First-principles data

| formula | system | method | remark | result |
|---|---|---|---|---|
| indium zinc oxide (amorphous, 2 In per 1 Zn) | In atom (bonded to 4 O and 1 H; to 4 O without the defect; 1.95 Å from the defect) at an O vacancy holding one H (charge -1; as H on metal; the missing O was bonded to 3 In; nearest metals In at 1.7 Å, In at 1.9 Å, In at 2.2 Å, In at 3.3 Å and In at 3.7 Å) | r2SCAN | not checked against measurements; a learned potential made the glass; it may ionize in a larger cell; metals trap two of the electrons, and in HSE06 such forms are almost never as stable as charge +1; without the cell's charged background, about 0.2 eV higher per unit of positive charge; with the core hole its sign may differ | In 1s binding energy shift in the initial-state approximation, relative to the In mean in the pristine film 0.49 eV; initial-state In 1s core-level binding energy shift relative to the same atom in the defect-free structure 0.08 eV |
| amorphous In-Ga oxide (In:Ga = 3:1) | In atom (bonded to 6 O; 2.10 Å from the defect) at an O vacancy (charge +2; the missing O was bonded to 3 In and 1 Ga; nearest metals In at 2.1 Å, Ga at 2.4 Å, In at 2.5 Å, In at 2.7 Å and Ga at 3.3 Å) | r2SCAN | not checked against measurements; a learned potential made the glass; without the cell's charged background, about 0.2 eV higher per unit of positive charge; with the core hole its sign may differ | In 1s binding energy shift in the initial-state approximation, relative to the In mean in the pristine film -0.01 eV; initial-state In 1s core-level binding energy shift relative to the same atom in the defect-free structure -0.05 eV |
| amorphous In-Zn oxide (In:Zn = 5:1) | In atom (neighbours O at 2.06, 2.12, 2.14, 2.16 and 2.17 Å; nearest metal In at 3.19 Å), defect-free, quenched sample 3 | r2SCAN | not checked against measurements; a learned potential made the glass | In 1s binding energy shift in the initial-state approximation, relative to the In mean in the pristine film -0.11 eV |
| indium gallium oxide (amorphous, 1 In per 2 Ga) | In atom (bonded to 6 O; 3.79 Å from the defect) at an O vacancy holding two H (charge +2; as one H on metal and a hydroxyl; the missing O was bonded to 3 Ga; nearest metals Ga at 2.0 Å, Ga at 2.1 Å, Ga at 2.3 Å, Ga at 2.8 Å and Ga at 3.1 Å) | r2SCAN | not checked against measurements; a learned potential made the glass; without the cell's charged background, about 0.2 eV higher per unit of positive charge; with the core hole its sign may differ | In 1s binding energy shift in the initial-state approximation, relative to the In mean in the pristine film 0.35 eV; initial-state In 1s core-level binding energy shift relative to the same atom in the defect-free structure 0.15 eV |